DFT results

PBEsol+DMFT at 600 K with a fixed double counting, paramagnetic predicts that FePd<sub>2</sub>Se<sub>2</sub> in Ibam (double counting: fixed, kelvin: 600) has an energy gap from paramagnetic DMFT of 0.0 eV, a mass renormalisation factor within DMFT of 2.6, a DMFT electronic specific heat coefficient per formula unit of 18.7 mJ/(mol K²), a largest screened local moment along one axis from paramagnetic DMFT of 1.3 μB and a largest instantaneous local magnetic moment along one axis from DMFT of 2.23 μB.

PBEsol+DMFT at 600 K with a fixed double counting, paramagnetic predicts that L10 NiPd (double counting: fixed, kelvin: 600) has an energy gap from paramagnetic DMFT of 0.0 eV, a mass renormalisation factor within DMFT of 2.2, a DMFT electronic specific heat coefficient per formula unit of 30.7 mJ/(mol K²), a largest screened local moment along one axis from paramagnetic DMFT of 0.5 μB and a largest instantaneous local magnetic moment along one axis from DMFT of 1.07 μB.

PBEsol+DMFT at 600 K with a fixed double counting, paramagnetic gives Y<sub>2</sub>MnCo<sub>3</sub> in R-3m (double counting: fixed, kelvin: 600) an energy gap from paramagnetic DMFT of 0.0 eV, a largest screened local moment along one axis from paramagnetic DMFT of 3.0 μB and a largest instantaneous local magnetic moment along one axis from DMFT of 3.31 μB.

PBEsol+DMFT at 600 K with a fixed double counting, paramagnetic predicts that LaCo2 in P6/mmm (double counting: fixed, kelvin: 600) has an energy gap from paramagnetic DMFT of 0.0 eV, a mass renormalisation factor within DMFT of 1.9, a DMFT electronic specific heat coefficient per formula unit of 41.1 mJ/(mol K²), a largest screened local moment along one axis from paramagnetic DMFT of 0.6 μB and a largest instantaneous local magnetic moment along one axis from DMFT of 1.55 μB.